Simulation summary

[mTASK] barium indium oxide (BaIn2O4) in Fd-3m, #227 (remark: doubtful): reciprocal of the direction-averaged inverse hole effective mass = 2.965 m0